Computed values

Compound  Symmetry  System  Theory  Result
ordered Sn$_{0.2}$Ge$_{0.8}$Te$_{0.8}$S$_{0.2}$(11-20) surface  R3m  -  r2SCAN+rVV10  surface energy 0.5 J/m2
Hf2RuAl3  P63/mmc  (11-20) surface  DFT-r2SCAN  work function 4.1 eV
gamma-GaSe  R3m  element: Se  r2SCAN+rVV10  energy of a vacancy of Se in a face 3.30 eV
Ba8Ca7La8Bi8SnO48  C2/m  -  r2SCANh  net moment 0.0 μB/atom
cubic scandia  Ia-3  neutral O vacancy  DFT-r2SCAN  change of the net moment by a vacancy 0.00 μB
alacranite (As8S9)  P2/c  interstitial Na  the study of a defect in DD-RSH-CAM (with r2SCAN+rVV10's lattice and size correction)  defect's donor level by DD-RSH-CAM, below the conduction-band bottom 0.44 eV; defect's acceptor level by DD-RSH-CAM, above the valence-band top 2.63 eV; defect's deepest level by DD-RSH-CAM, from the nearer band edge 0.44 eV
monoclinic CuO  C2/c  double counting: following, kelvin: 600  r2SCAN+DMFT at 600 K  magnetic ions' share of the states at the poorer edge of the gap by DMFT, taken as 0 if there is no gap or a wide band sets it 57 %
TiPtAl  P6$_{3}$/mmc  -  DFT-PBEsol  bulk modulus 174 GPa